Cu3 In1 O2 [P2] by LDA (remark: doubtful: it includes the strain energy of another functional's geometry) -> energy of formation -0.49 eV/atom
In1 Ni1 Th1(10-10) surface [P-62m], slab thickness = 12.5 Å by r2SCAN -> mean distance to the nearest neighbour 2.771 Å, distance between the film's outermost nuclei 11.19 Å, shortest distance between two atoms 2.618 Å
Ge3Si5 [Cm] by PBE -> energy of formation 0.11 eV/atom
Al6 O13 Sr4 [I-43m] by PW91 (remark: doubtful: it includes the strain energy of another functional's geometry) -> energy of formation -3.05 eV/atom